crystal & symmetry & theory & remark & heat of formation [eV/atom] \\
\hline
Rb2InAlS4 (rubidium indium aluminum sulfide) & No. 10 & LDA & doubtful: it includes the strain energy of another functional's geometry & -1.14 \\
AlGa2P3Ge3S3 & No. 157 & PET-OMat-S+D3(BJ) (machine-learned potential) & - & -0.40 \\
FeCuAl & P4/nmm & optB88-vdW & doubtful: it includes the strain energy of another functional's geometry & -0.22 \\
As4Se3Te3 & Cm & PBEsol+D3(BJ) & doubtful: it includes the strain energy of another functional's geometry & -0.06 \\
LiZrSe2 (lithium zirconium selenide) & No. 164 & HSE06 & - & -1.52 \\
InBAl3Sb5 & No. 44 & PBEsol & - & 0.11 \\
Mg2W3O8 (magnesium tungsten oxide) & No. 186 & PBEsol & doubtful: the cells may differ in a second way, such as a distortion that only some of them made, so their differences needn't come from the stated change & -2.26 \\
Bi2Sb2S2Te3Se & No. 8 & SevenNet-0+D3(BJ) (machine-learned potential) & - & -0.28 \\
LiZrCu4 intermetallic & No. 216 & r²SCAN+rVV10 & - & -0.09 \\
Al2TeSBr2 & P-1 & SCAN+rVV10 & - & -1.14 \\
ZnHgSeTe & Cm & HSE06 & - & -0.47 \\
CsNaHgF6 (cesium sodium mercury fluoride) & No. 149 & SevenNet-0 (machine-learned potential) & - & -1.75 \\
Rh7Al intermetallic & No. 225 & PET-OMat-S (machine-learned potential) & - & -0.27 \\
BaSrSn2Te4 (barium strontium tin telluride) & No. 10 & WC & - & -1.04 \\
LaZr2Ga2 intermetallic & No. 139 & MS-PBEl & - & -0.47 \\
LaSc2NSe2 & No. 164 & WC & - & -1.73 \\